First-principles data

ZrTi2N3 in P-3m1, Mn-for-Ti substitution (Mn_Ti) (site 1 of 2), doped with 8.33% manganese
functional: GGA-PBEsol
density of states N(E) averaged over approximately EF ± 0.4 eV: 0.410 states/eV per atom
spin polarization near EF: 9.40 %
total magnetic moment per cell: 3.974 μ_B
maximum spin magnetic moment on a single atom: 3.198 μ_B